formula  functional  remark  result
Ru2B3 on CdSe(000-1)  DFT (r2SCAN)  -  interface energy 1.06 J m⁻²
fcc Pt (100) on top of tetragonal PbClF (001)  r2SCAN+rVV10  -  minimum atom–atom distance between film and substrate 2.36 Å; interface dipole 0.34 eV
Al0.1875Ga0.8125As0.25Sb0.75/Ga0.25In0.75As on InP(001)  HSE06 + SOC  -  conduction band lineup (Ga0.25In0.75As measured from Al0.1875Ga0.8125As0.25Sb0.75) -0.940 eV; valence band lineup (Al0.1875Ga0.8125As0.25Sb0.75 measured from Ga0.25In0.75As) 0.484 eV; computed band gap of Al0.1875Ga0.8125As0.25Sb0.75 0.905 eV; computed band gap of Ga0.25In0.75As 0.448 eV
trigonal CaCd2As2 (0001)/tetragonal CuAlS2 (110) heterostructure  r2SCAN+rVV10 with HSE06 band edges  -  valence band lineup (CaCd2As2 measured from CuAlS2) 1.21 eV; conduction band lineup (CaCd2As2 measured from CuAlS2) -1.02 eV
Ag on AlGaN2(10-10)  r2SCAN with HSE06 band edges  this method failed its lab check  φBn 2.21 eV; φBp 1.97 eV
largely disordered Y3Nb on top of a-Al2O3, with 2 O/nm² at the interface  DFT (r2SCAN)  a learned potential made the glass; this method failed its lab check  effective work function (EWF) 3.268 eV
P63mc BeO(11-20) on Fm-3m VN(100)  r2SCAN+rVV10  this method missed its lab check  out-of-plane optical permittivity ε∞,⊥ of the film 2.95
Pm-3m ScF3(100) on Pm-3m BaSnO3(100)  r2SCAN+rVV10  -  work of separation 0.39 J m⁻²; minimum atom–atom distance between film and substrate 2.15 Å; interface dipole -1.01 eV